compound  system  functional  remark  binding energy (positive if bound) relative to 2 separate atoms of interstitial F 6.3 Å into the amorphous InGaZnO4 (Fermi level at the CBM of amorphous InGaZnO4) [eV]
an O vacancy with added 2 F near the interface of amorphous Al2O3 on amorphous InGaZnO4  0.7 Å into the amorphous InGaZnO4 from interface 2  DFT (r2SCAN)  one site in one model; a lower structure may be missing; includes a wider rearrangement of the stack; not checked against measurements  2.54